Computed values

## Mg3Ag6In2 (space group C2/m)
r²SCAN results
bulk resistivity times mean free path along the axis where the product is largest: 16.0 ×10⁻¹⁶ Ω m²

## FeMoV2 (space group P4/mmm, tetragonal)
r²SCAN results
V 3d orbital occupancy per atom: 3.9
V 3d-band center vs. E_F (occupied states): -2.00 eV
Mo 4d orbital occupancy per atom: 5.4
Mo 4d-band center vs. E_F (occupied states): -2.43 eV
Fe 3d orbital occupancy per atom: 6.7
Fe 3d-band center vs. E_F (occupied states): -2.82 eV